Calculated properties

## CdZnTe2 (P-4m2)
r2SCAN+rVV10 results
percent change in lattice parameter a per 1% change in volume: 0.35
percent change in lattice parameter c per 1% change in volume: 0.30

## rhombohedral IrY$_{3}$O$_{6}$ (R$\bar{3}$)
HSE06 results
high-frequency dielectric constant: 4.24
refraction index: 2.06
Δn: 0.079
sub-gap reflectivity R: 0.120
electronic contribution to the polarizability: 16.7 Å³ per formula unit

## cubic HfP$_{2}$O$_{7}$ (Pa$\bar{3}$), n-type conduction
r2SCAN with spin–orbit coupling results
S (300 K, doping 1e+18 cm⁻³): -584 μV/K
S (300 K, doping 1e+19 cm⁻³): -388 μV/K
S (300 K, doping 1e+20 cm⁻³): -205 μV/K
S (300 K, doping 1e+21 cm⁻³): -65 μV/K

## tetragonal MgCu$_{2}$SiTe$_{4}$ (I$\bar{4}$2m), 600 K
r2SCAN+rVV10 results
κ$_{ph}$ ∥ a: 2.8 W m⁻¹ K⁻¹
b-axis lattice thermal conductivity: 2.8 W m⁻¹ K⁻¹
lattice thermal conductivity along the c axis: 2.3 W m⁻¹ K⁻¹